- ring opening of adsorbed cyclo[CCCH2CHCHCHCHCH] to CH2CHCHCHCHCHCC* on Cu(111): harmonic transition-state theory on RPBE//rev-vdW-DF2 log10 of the forward rate constant in s⁻¹ (200 °C) 9.3, log10 of the forward rate constant in s⁻¹ (300 °C) 10.2, log10 of the forward rate constant in s⁻¹ (400 °C) 10.8, log10 of the backward rate constant in s⁻¹ (300 °C) 8.2
- Pd3Bi [Pmma], r2SCAN-relaxed structure, c < b < a: r2SCAN + Boltzmann transport with a constant relaxation time (remark: this method missed its lab check on Hall coefficients for a constant mean free path; a component's sign depends on the scattering that is assumed) ordinary weak-field Hall coefficient at 295 K (negative if electron-like) (field along a) 0.619 ×10⁻¹⁰ m³/C, ordinary weak-field Hall coefficient at 295 K (negative if electron-like) (field along b) -7.11 ×10⁻¹⁰ m³/C, ordinary weak-field Hall coefficient at 295 K (negative if electron-like) (field along c) -0.758 ×10⁻¹⁰ m³/C, ordinary weak-field Hall coefficient at 295 K (negative if electron-like) (averaged over directions) -2.42 ×10⁻¹⁰ m³/C
- InGaZnO4 (amorphous), O atom (bonded to 2 In and 1 Zn; to 3 In and 1 Zn without the defect; 3.54 Å from the defect) at interstitial H (charge +1; as a hydroxyl; nearest metals Zn at 2.4 Å, Ga at 2.5 Å, In at 2.8 Å, In at 2.9 Å and Zn at 2.9 Å): DFT-r2SCAN (remark: such values missed their lab check; a learned potential made the glass; includes a lasting rearrangement of the glass) quadrupole coupling C_Q of ¹⁷O 2.02 MHz, field-gradient asymmetry η 0.64
- wurtzite AlN with Lu on 16.7% of the cation sites, (0001) film at -2% biaxial strain, one quasi-random Al40Lu8N48 cell, single domain: r2SCAN+rVV10 (remark: not checked against measurements) elastic constant C11 360 GPa, elastic constant C12 163 GPa, elastic constant C13 128 GPa, elastic constant C33 338 GPa, elastic constant C44 91 GPa